Computed values

Within transition-state theory on rev-vdW-DF2//r2SCAN+rVV10, the reaction [CH3O3S]* + MoCl5 → Cl* + [CH3O3S]MoCl4* at a full inhibitor layer of methanesulfonic acid (bound by MeSO3H → CH3SO3* + ½ H2; 6.1 per nm²), less one molecule per cell, on bare W(110) (1.48 nm² cell, gas at 10 Pa) (remark: not checked against measurements; the product can fall back, so it assumes a further step that takes 1 s; the reference layer relaxed to a lower form; with estimated vibrations) is found to have a log10 of net reaction events per site per second at 250 °C, disregarding competing reactions of -16.2, a log10 of net reaction events per site per second at 400 °C, disregarding competing reactions of -13.6 and a log10 of net reaction events per site per second at 550 °C, disregarding competing reactions of -13.6.
the reaction MoOBr4* → MoOBr3* + Br* on Si-terminated tetragonal MoSi2(112) was studied in r2SCAN+rVV10//rev-vdW-DF2 (remark: the same calculation in rev-vdW-DF2 missed its lab check; further bonds break past the saddle), where its E_a,app (from the gas-phase reactant) equals -3.84 eV.
Within PBEsol on HSE06 geometries, interstitial H (charge +1; 5.0 Å into the amorphous InGaZnO4 from the interface; nearest its centre are H at 0.0 Å, O at 1.0 Å and O at 2.0 Å) in a stack of a-SiO₂ on a-InGaZnO₄ (model 2) (remark: atoms' shifts narrowly missed their lab check; one small model of the interface; includes a wider rearrangement of the stack) is found to have a defect-induced initial-state Zn 2p core-level shift for one atom 2.8 Å from the defect center of 0.18 eV, a defect-induced initial-state In 3d core-level shift for one atom 2.9 Å from the defect center of 0.09 eV, a defect-induced initial-state Zn 2p core-level shift for one atom 2.9 Å from the defect center of 0.02 eV, a defect-induced initial-state In 3d core-level shift for one atom 3.0 Å from the defect center of 0.18 eV, an average initial-state O 1s BE shift due to the defect for 2 atoms 3.0 Å from its center of 0.11 eV and a defect-induced initial-state O 1s core-level shift for one atom 3.1 Å from the defect center of 0.08 eV.
Within r2SCAN + T-matrix and Boltzmann transport, a Be dopant on a C site in 4H-SiC (space group P6₃mc) (4H polytype, quasicubic carbon site, -2 charge state, defect density 1 × 10²⁰ cm⁻³, without phonon-electron scattering) (remark: this method missed its lab check on dopants that give free carriers; the defect's scattering is probably a little low; the change in the bonds probably reaches beyond the atoms calculated) is found to have a lattice thermal conductivity perpendicular to the c axis at 300 K of 289 W/m·K and a lattice contribution to the thermal conductivity in the c direction at 300 K of 249 W/m·K.